Calculated properties

Compound; Space group; System; Theory; Cell volume per atom [A^3/atom]
CsRbSrSe2O8; R3m, #160; -; DFT-PBEsol; 16.9
MgSc2HfO6; R-3; -; MACE-MPA-0 (machine-learned potential); 12.5
Mg2ZnN2; I4/mmm; at 8 GPa; DFT-PBEsol; 11.2
Zn3HgW2O8; P1, #1; +2.4% [001] uniaxial strain; DFT-PBEsol; 14.0